Calculated properties

- low-pressure magnesium boron nitride, Pd-on-B substitution (Pd_B), 1-in-8 replacement: PBEsol+DMFT largest lasting moment of a d shell in the paramagnet 0.127 μB, largest instantaneous moment of a d shell 0.779 μB
- Co2Al3 in R-3m, (10-11) surface, 9.4 Å film: HSE06 hybrid DFT density of states within about 0.2 eV of the Fermi level 0.227 states/eV per atom, spin polarisation near the Fermi level 4.61 %, largest spin moment on one atom 1.887 μB